| crystal | symmetry | case | functional | remark | result | observed |
|---|---|---|---|---|---|---|
| Cd2TiSnO6 | R3 | - | r²SCAN | doubtful: it includes the strain energy of another functional's geometry | formation enthalpy -2.09 eV atom⁻¹ | - |
| 2H delafossite silver aluminium oxide | - | Si substitutional on Al (Si_Al), 1 of 8 replaced | GGA-PBEsol | - | substitutional energy 1.80 eV | - |
| trigonal AsIn6P2Sb3 (10-10) | P31m, trigonal | 20.1 Å thick layer | MACE-MPA-0 (machine-learned potential) | - | surface energy per unit area 0.33 J/m2 | - |
| triclinic As2GaIn5P4 | P1, triclinic | neutral P vacancy (V_P) (site 2 of 4), vs. pure elements, 24 atoms/cell | GGA-PBEsol | - | formation energy E_f 2.14 eV | - |
| monoclinic ordered Si3Ge0.5Sn1.5C | Cm, monoclinic | - | GGA-PBEsol | - | formation enthalpy 0.33 eV atom⁻¹ | - |
| fcc copper (110) | - | 3.8 Å thick layer | GGA-PBE | doubtful: it includes the strain energy of another functional's geometry | surface energy per unit area 1.52 J/m2 | Cu (Fm-3m): mean surface energy 1.7 J/m² (approximate, solid-vapour) |
| lithium gallium disulfide | - | thin film exposing the (11-20) face, ~8 Å thick, indexed on the ordered crystal's axes | r2SCAN+rVV10 | - | ionisation energy 6.37 eV | - |
| Ti4MoAl3 | Cm | Nb substituting for Ti (next to 6 Al and 8 Ti), under -3% of biaxial strain in the (100) plane (on the ordered crystal's own axes), 25% Nb | r²SCAN | - | D(E) averaged from about 0.4 eV below to about 0.4 eV above EF 0.810 states/eV per atom | - |
| rhombohedral ordered SnS1.25Se0.75 | R3m, rhombohedral | - | DFT-LDA | - | unit cell dimension a 7.357 Å; lattice parameter c 18.19 Å | - |
| orthorhombic AsAuClLi | Pmmn, orthorhombic | neutral As vacancy (V_As), simulation box of 32 atoms | GGA-PBEsol | - | avg. 1NN radial relaxation around the defect (+ outward, − inward) -0.030 Å; maximum host-atom displacement Δr_max 0.472 Å | - |
| KEuAu2Al2 | Cm | - | GGA-PBE | - | computed energy band gap 0.00 eV | - |
| TiTaAlC | P63mc | (11-20) surface, 7.7 Å film | GGA-PBE | - | mean nearest-neighbor separation 2.260 Å; z_max − z_min of the slab's atomic positions 6.134 Å; minimum distance between any two atoms 2.037 Å | - |
| trigonal GaGe2SbTe5 | P3m1, trigonal | neutral Te vacancy (V_Te) (next to 6 Ge), simulation box of 36 atoms | rev-vdW-DF2 | - | avg. 1NN radial relaxation around the defect (+ outward, − inward) 0.022 Å; maximum host-atom displacement Δr_max 0.197 Å | - |
| cubic molybdenum | Im-3m, cubic | substitutional Re dopant (Re_Mo), 1 of 32 replaced | PET-MAD-S 1.6 (machine-learned potential) | - | substitutional energy 0.14 eV | - |
| rhombohedral ordered Ga0.6Al0.4P0.4As0.6 (11-20) | R3m, rhombohedral | 4.0 Å thick layer | PBE+D3 | - | electron affinity χ 3.75 eV | - |
| hexagonal molybdenum chromium nitride (Mo3CrN4) | P-6m2, hexagonal | neutral Mo vacancy (V_Mo) (site 1 of 2), vs. pure elements, 32 atoms/cell | SevenNet-0 (machine-learned potential) | - | formation energy E_f 1.29 eV | - |